First-principles data

Task: estimate the r²SCAN result for CePt4Al4 (P4/nmm).
Answer: net magnetic moment μ 0.00 μ_B/atom

Q: What does HSE06, on r2SCAN+rVV10's cells give for RbKTe (P4/nmm)?
A: The HSE06 band gap pressure coefficient is 153 meV per GPa and the derivative of the HSE06 energy gap with respect to ln V is -2.16 eV.